DFT results

We ran harmonic transition-state theory on RPBE//rev-vdW-DF2 on the reaction BO* → B* + O* on Ni-terminated δ-Ni2Si(100) (axes b < a < c) and found that its 200 °C forward rate constant, log10(k/s⁻¹) is -10.4, its 300 °C forward rate constant, log10(k/s⁻¹) is -6.4, its 400 °C forward rate constant, log10(k/s⁻¹) is -3.6 and its log10(k_rev/s⁻¹) at 300 °C, per site at unit coverages is 6.5.
When an O atom (neighbours Ga at 1.87 Å (which has 4 O), In at 2.07 Å (5 O), In at 2.09 Å (3 O); 3.29 Å from the defect) at an O vacancy (charge +1; the missing O was bonded to 3 In; nearest metals In at 1.7 Å, In at 2.2 Å, In at 2.3 Å, In at 3.2 Å and In at 3.6 Å) in In-Ga-Zn oxide (amorphous, 10:1:1 metal atomic ratio) is calculated with LAK on r²SCAN geometries (remark: not checked against measurements; a learned potential made the glass; this form is never the stable one in HSE06), the ¹⁷O isotropic hyperfine coupling constant is -35.4 MHz, the ¹⁷O hyperfine tensor eigenvalue closest to zero is -25.9 MHz, the intermediate-magnitude ¹⁷O A-tensor principal component is -26.2 MHz and the principal value of A(¹⁷O) with the largest magnitude is -54.1 MHz.
We ran CCSD(T)//ωB97X-D3(BJ) on gaseous AlMe(NEtMe) (name: (ethylmethylamido)(methyl)aluminium) (remark: not checked against measurements) and found that its IE_v is 7.08 eV, its adiabatic IP is 5.93 eV, its vertical electron affinity EA_v is 0.74 eV, its adiabatic electron affinity EA_ad is 1.08 eV and its vertical photodetachment energy of the anion is 1.32 eV.
When Si–Sn bond cleavage in SiF3-SnH3 (a cluster model of SiGeSn) by HF in aqueous solution (3 extra explicit H2O, [etchant] = 1 M, associative pathway) is calculated with ωB97M-V/C-PCM//B3LYP-D4 (remark: this method missed its lab check; the change with temperature is unreliable), the log10 of the reaction rate per bond in 1/s from the Eyring equation at 80 °C with 1 M etchant is 1.5.
When the reaction O-[C4H12NSi]* + HfCl4 → O-HfCl3* + [C4H12NSi]Cl at a full inhibitor layer of bis(dimethylamino)dimethylsilane (bound by SiMe2(NMe2)2 + H* → SiC4H12N* + C2H7N; 1.8 per nm²), less one molecule per cell, on amorphous Al2O3 surface bearing 7.2 OH groups per nm² (surface cell area 1.11 nm²) is calculated with rev-vdW-DF2//r²SCAN+rVV10 (remark: not checked against measurements; one patch of a glass that a learned potential made; the slab has a lower form), the energy of the adsorbed products relative to the separated reactants is -0.85 eV and the energy of the separated products relative to the separated reactants is 0.17 eV.
When H interstitial near the nitrided SiO2/4H-SiC interface on the polar faces (2.1 Å into the 4H-SiC from interface 2, the C face, (000-1), of 4H-SiC against nitrided SiO2, bonded to 1 C at charge +1, bonded to 1 C at charge -1) is calculated with HSE06 (remark: one site in one model; this method missed its lab check), the ε_vert(0 → -1) − E_VBM of 4H-SiC is 2.06 eV, the Franck-Condon shift in the final state of the 0 → -1 charge transition is 0.50 eV, the ε_vert(-1 → 0) − E_VBM of 4H-SiC is 1.05 eV, the Franck-Condon shift in the final state of the -1 → 0 charge transition is 0.51 eV and the configuration coordinate displacement ΔQ for the 0/-1 transition is 1.2 amu^½ Å.
When the reaction O-[C4H12NSi]* + MoO2Cl2 → O-MoOCl2(O[C4H12NSi])* at a full inhibitor layer of bis(dimethylamino)dimethylsilane (bound by SiMe2(NMe2)2 + H* → SiC4H12N* + C2H7N; 2.1 per nm²) on amorphous SiO2 surface bearing 4.1 OH groups per nm² (surface cell area 1.45 nm²) is calculated with rev-vdW-DF2//r²SCAN+rVV10 (remark: not checked against measurements; one patch of a glass that a learned potential made; the slab has a lower form), the ΔE_TS (vs. separated reactants) is 1.25 eV, the barrier height measured from the adsorbed state is 2.00 eV and the energy of the adsorbed products relative to the separated reactants is -0.20 eV.
When a Ga atom (bonded to 5 O; to 4 O without the defect; 3.94 Å from the defect) at an O vacancy (charge +2; the missing O was bonded to 1 In and 2 Ga; nearest metals In at 1.8 Å, Ga at 2.1 Å, Ga at 2.9 Å, Zn at 3.2 Å and Ga at 3.3 Å) in In-Ga-Zn oxide (amorphous, 1:2:1 metal atomic ratio) is calculated with r²SCAN (remark: not checked against measurements; a learned potential made the glass; without the cell's charged background, about 0.2 eV higher per unit of positive charge; with the core hole its sign may differ), the Ga 1s XPS binding energy shift (initial-state approximation) referenced to the mean of all Ga sites in the defect-free film is -0.03 eV and the initial-state chemical shift of the Ga 1s XPS binding energy from the same atom's defect-free value is 0.13 eV.